First-principles data

LAK run on Al on Si's site in a stack of amorphous HfO2 and amorphous SiO2 between TiN(001) electrodes with 1.7 more O per nm², 2.9 Å from the electrode's outer plane at interface 2 (with the amorphous SiO2), at a site bonded to 4 O, 8.6×10¹³ per cm² (remark: one site in one model) finished: number of Bader electrons that the electrode gains from the defect = -0.39, Bader charge of the Al atom = 2.59 e
r²SCAN run on La_Hf substitution in the TiN(001)/amorphous HfO₂/TiN(001) sandwich, d = 2.5 Å from the electrode's outermost plane, interface 1, 1 N + 5 O coordination, 8.6×10¹³ cm^-2 (remark: one site in one model) finished: number of Bader electrons that the electrode gains from the defect = -0.39, length of the La atom's shortest bond, to O = 2.260 Å, Bader charge of the La atom = 2.06 e